Calculated properties

At the r²SCAN+rVV10 level, a tetragonal P4mm PbTiO3(001) slab between two Ni-terminated NiAl(001) contacts held at the same potential (16 cation planes thick, ending in TiO2 below and PbO above, CsCl-type NiAl strained to fit the film, abrupt single-domain model, polarized away from the top interface, at the interface that the polarization points away from) (remark: not checked against measurements) shows an area-normalised count of contacts from film oxygen to electrode nickel of 6.6 per nm², a shortest O(film)–Ni(electrode) distance of 1.88 Å, an average O(film)–Ni(electrode) bond length of 1.88 Å, an area-normalised count of contacts from film lead to electrode nickel of 6.6 per nm², a shortest Pb(film)–Ni(electrode) distance of 2.51 Å and an average Pb(film)–Ni(electrode) bond length of 2.51 Å.